First-principles data

Crystal, Symmetry, Case, Method, Remark, Result
cubic TiCo2Si, Fm-3m, "(110) face, slab: large", RPBE, -, RPBE-calculated nitrogen adsorption energy ΔE_N* -1.36 eV
orthorhombic Bi3Sc4Te, Cmmm, -, RPBE, -, RPBE-calculated nitrogen adsorption energy ΔE_N* 0.04 eV
tetragonal Ru4ThGe2, P42/mnm, -, RPBE, -, RPBE-calculated nitrogen adsorption energy ΔE_N* -1.16 eV
Zr2CO, R-3m, (10-14) surface, RPBE, -, RPBE-calculated nitrogen adsorption energy ΔE_N* -0.47 eV
tetragonal ordered Ga0.25Al0.75Sb, I-42m, (102) face, RPBE, -, RPBE-calculated nitrogen adsorption energy ΔE_N* 0.67 eV
CrB-type YSi, -, (010) face, RPBE, -, RPBE-calculated nitrogen adsorption energy ΔE_N* -0.62 eV
orthorhombic InNi2Nd2, Cmmm, (010) face, RPBE, -, RPBE-calculated nitrogen adsorption energy ΔE_N* -0.64 eV
rhombohedral Ca4N2F, R-3m, (0001) face, RPBE, -, RPBE-calculated nitrogen adsorption energy ΔE_N* 0.98 eV
tetragonal La4Sb2O, I4/mmm, (112) face, RPBE, -, RPBE-calculated nitrogen adsorption energy ΔE_N* -2.34 eV
tetragonal Sn7Fe5, I4mm, (101) face, RPBE, -, RPBE-calculated nitrogen adsorption energy ΔE_N* -0.04 eV
tetragonal Zn2CuNi12V, I4/mmm, (111) face, RPBE, -, RPBE-calculated nitrogen adsorption energy ΔE_N* -0.68 eV
tetragonal In3Y7O2, I4/mmm, (001) face, RPBE, -, RPBE-calculated nitrogen adsorption energy ΔE_N* -0.97 eV
monoclinic AlIr2La2, C2/c, (11-1) face, RPBE, -, RPBE-calculated nitrogen adsorption energy ΔE_N* -0.83 eV
Rh4Pt2Be5, I4mm, (001) surface, RPBE, -, RPBE-calculated nitrogen adsorption energy ΔE_N* -0.59 eV; RPBE-calculated oxygen adsorption energy ΔE_O* 0.52 eV; RPBE adsorption energy difference E_ads(N) − E_ads(O) -1.12 eV
orthorhombic USeS, Pnma, (101) face, RPBE, -, RPBE-calculated nitrogen adsorption energy ΔE_N* 1.04 eV
rhombohedral YSe, R3m, (01-12) face, RPBE, -, RPBE-calculated nitrogen adsorption energy ΔE_N* -0.97 eV
CaGdTl2, P4/mmm, (110) surface, RPBE, relaxed again to a volume 8% larger than its try's, RPBE-calculated nitrogen adsorption energy ΔE_N* -0.53 eV
tetragonal TaP, I41md, -, RPBE, -, RPBE-calculated nitrogen adsorption energy ΔE_N* -1.09 eV
tetragonal FeTc2, I4/mmm, (103) face, RPBE, -, RPBE-calculated nitrogen adsorption energy ΔE_N* -1.35 eV
orthorhombic Ce2Si3, Imm2, (001) face, RPBE, -, RPBE-calculated nitrogen adsorption energy ΔE_N* -0.99 eV
Li2Ca9Sn3O4, Cmmm, (010) surface, RPBE, -, RPBE-calculated nitrogen adsorption energy ΔE_N* 0.20 eV
orthorhombic Os2LaSi, Cmcm, (010) face, RPBE, -, RPBE-calculated nitrogen adsorption energy ΔE_N* -1.29 eV
tetragonal Rh8Ni, I4/mmm, (301) face, RPBE, -, RPBE-calculated nitrogen adsorption energy ΔE_N* -0.31 eV; RPBE-calculated oxygen adsorption energy ΔE_O* 0.34 eV; RPBE adsorption energy difference E_ads(N) − E_ads(O) -0.65 eV
monoclinic ThLuSi2, C2/c, (001) face, RPBE, -, RPBE-calculated nitrogen adsorption energy ΔE_N* -1.08 eV